formula & symmetry & case & theory & result \\
\hline
tetragonal CoNb$_{4}$Ni & #124 & spin-orbit: if heavy & anisotropic Eliashberg theory in r²SCAN & superconducting transition temperature from anisotropic Eliashberg theory in r2SCAN, including any correction for spin-orbit coupling 3.6 K \\
rhombohedral AgCu$_{3}$O$_{2}$ & #166 & temperature: 900, bands: hse06, carriers: holes, doping: 19 & r²SCAN's bands fitted to HSE06's (with spin-orbit coupling) & input bandgap (HSE06+SOC) 1.82 eV \\
monoclinic Pr$_{4}$Sb$_{8}$Sn$_{3}$ & #12 & spin polarisation off & DFT (r2SCAN) & V/N 29.7 Å³ per atom \\
tetragonal SbSnTe & #129 & - & r²SCAN+rVV10 & median-to-maximum ratio of the plasma frequencies along the three principal axes 0.57; flat-surface absorptance averaged over the solar spectrum 22 %; light transmittance τ$_{v}$ of a layer of thickness 10 nm under daylight illumination 17 %; LSPR quality factor −ε′/ε″ (λ = 633 nm) 1.15; reflectance at 633 nm 80 %; reflectance contrast between polarisations at 633 nm 9 points \\
orthorhombic GeISbSn$_{4}$ & #43 & - & r²SCANh & enthalpy of formation -0.01 eV/atom \\
rhombohedral B$_{2}$GaLi$_{2}$ & #166 & - & r²SCAN+rVV10 & V/N 12.2 Å³ per atom \\
triclinic AgAuGaInSeTe$_{3}$ & #1 & temperature: 900, bands: hse06, carriers: holes, doping: 19 & strained cells' levels (r²SCAN, without spin-orbit coupling) & deformation potential constant for holes 1.9 eV \\
Mg6SeS5 & P-4m2 & - & hybrid DFT (HSE06) & theoretical bandgap energy 3.70 eV \\
monoclinic Bi$_{3}$NaS$_{5}$ & #15 & - & r²SCAN+rVV10 & static dielectric constant κ 70.7 \\
PdBr2 & R-3 & - & Boltzmann equation in r²SCAN+rVV10 & wave-like tunneling fraction of the lattice thermal conductivity at 300 K from the Boltzmann transport equation with r2SCAN 6.82 %; highest-to-lowest directional ratio of lattice thermal conductivity κ$_{l}$ at 300 K obtained by solving the BTE with r2SCAN force constants 1.11; minimum over directions of the lattice thermal conductivity κ$_{l}$ at 300 K from r2SCAN Boltzmann transport 0.73 W/m·K; mean relative phonon linewidth at 300 K (BTE, r2SCAN) 1.46 %; average κ$_{L}$ at 300 K (BTE, r2SCAN) 0.79 W/m·K \\
tetragonal Cu$_{2}$Se(001) & #90 & - & r²SCAN+rVV10 & work function Φ 5.22 eV \\
triclinic AsAu$_{2}$SbTe$_{2}$ & #1 & - & r²SCAN+rVV10 & V/N 26.3 Å³ per atom \\